We ran r2SCAN meta-GGA on rhombohedral N₂ThZn in R3̄m, No. 166 and found that its formation energy is -1.1 eV per atom.
We ran r2SCAN meta-GGA on rhombohedral Ag₃KNa₂Sb₂ in R3̄m, No. 166 and found that its formation energy is -0.4 eV per atom.
When L12 NbRh₃ is calculated with r2SCAN meta-GGA, the formation energy is -0.6 eV per atom.
When orthorhombic lithium indium disulfide in Pna2₁, No. 33 is calculated with HSE06+D3, the formation energy is -1.1 eV per atom.
When monoclinic NaPbPd in P2₁/m, No. 11 is calculated with GGA-PBEsol, the formation energy is -0.2 eV per atom.
When Ce2RuCN2 in Immm is calculated with r2SCAN meta-GGA, the formation energy is -1.0 eV per atom.
When Mo3Se2S4 in Amm2 is calculated with r²SCAN+rVV10, the formation energy is -0.9 eV per atom.
When trigonal Al₂GeNi₂ in P3̄m1, No. 164 is calculated with r2SCAN meta-GGA, the formation energy is -0.5 eV per atom.
We ran r²SCAN+rVV10 on monoclinic Ag₅Cl₅Hg₄P₈ in C2/m, No. 12 and found that its formation energy is -0.4 eV per atom.
When orthorhombic bromine(III) fluoride in P2₁2₁2₁, No. 19 is calculated with r²SCAN+rVV10, the formation energy is -1.0 eV per atom.
We ran r²SCAN+rVV10 on orthorhombic CsHfNaSe₃ in Cmcm, No. 63 and found that its formation energy is -1.5 eV per atom.
When orthorhombic AlB₄Be in Cmmm, No. 65 is calculated with GGA-PBE, the formation energy is 0.1 eV per atom.
When tetragonal GeMoTi₆ in I4/mmm, No. 139 is calculated with r2SCAN meta-GGA, the formation energy is -0.2 eV per atom.
When trigonal PbSnTe₄ in P3̄m1, No. 164 is calculated with r²SCAN+rVV10, the formation energy is -0.2 eV per atom.
We ran r²SCAN+rVV10 on monoclinic BiCl₄Sb in P2₁, No. 4 and found that its formation energy is -0.9 eV per atom.
We ran r²SCAN+rVV10 on orthorhombic Cl₂K₄S₃ in Pnma, No. 62 and found that its formation energy is -1.5 eV per atom.
We ran r2SCAN meta-GGA on tetragonal HfOSi in P4/nmm, No. 129 and found that its formation energy is -1.8 eV per atom.
We ran GGA-PBEsol on LiNbWO6 in P3 and found that its formation energy is -2.4 eV per atom.
When tetragonal Fe₈LiZr₃ in P4̄m2, No. 115 is calculated with r2SCAN meta-GGA, the formation energy is -0.1 eV per atom.
When orthorhombic NbO₅V in Cmcm, No. 63 is calculated with r2SCAN meta-GGA, the formation energy is -2.7 eV per atom.
When monoclinic AlNaS₂ in Cc, No. 9 is calculated with r²SCAN+rVV10, the formation energy is -1.4 eV per atom.
We ran r2SCAN meta-GGA on ThCr2B6 in Immm and found that its formation energy is -0.6 eV per atom.
When monoclinic ordered In₁.₅Al₀.₅Se₃ in Pm, No. 6 is calculated with r²SCAN+rVV10, the formation energy is -0.7 eV per atom.
When tetragonal caesium selenocyanate in P4/nmm, No. 129 is calculated with r²SCAN+rVV10, the formation energy is -0.4 eV per atom.
We ran r2SCAN meta-GGA on SrLuPt2P2 in P-3m1 and found that its formation energy is -1.4 eV per atom.
When orthorhombic scandium digermanide in Cmcm, No. 63 is calculated with r2SCAN meta-GGA, the formation energy is -0.6 eV per atom.
When tetragonal As₂BiKMg₄ in P4/mmm, No. 123 is calculated with r2SCAN meta-GGA, the formation energy is -0.6 eV per atom.
We ran r²SCAN+rVV10 on trigonal N₅Si₂Ti₂ in P3̄m1, No. 164 and found that its formation energy is -1.5 eV per atom.
When orthorhombic B₃C₄CaN in Pmm2, No. 25 is calculated with HSE06 hybrid DFT, the formation energy is -0.5 eV per atom.
When monoclinic AcKSe₄Si in P2₁, No. 4 is calculated with r²SCAN+rVV10, the formation energy is -1.5 eV per atom.
We ran r2SCAN meta-GGA on monoclinic lead(II) tellurite in P2₁/c, No. 14 and found that its formation energy is -1.2 eV per atom.
We ran r2SCAN meta-GGA on Sc2NiGa in Fm-3m and found that its formation energy is -0.6 eV per atom.